Calculated properties

Calculations on WMoN (tungsten molybdenum nitride) (#109) (-2% uniaxial deformation along [110]) with PET-MAD-S 1.6 (machine-learned potential) yield a strain-induced change in total energy of 4.508 meV atom⁻¹ and an axial stress under uniaxial loading (tensile positive) of -6.192 GPa.
With SevenNet-0 (machine-learned potential), we obtain for GaInPSb (#6) (ε_biax = +1.5% in the (001) plane) a strain-induced change in total energy of 2.701 meV atom⁻¹ and a direction-averaged in-plane stress σip (positive for tension) of 1.007 GPa.